Simulation summary

| formula | space group | method | calculated smallest direct band-gap energy Eg,dir [eV] |
|---|---|---|---|
| LiCrVO4 | Imma | r2SCAN+U | 1.02 |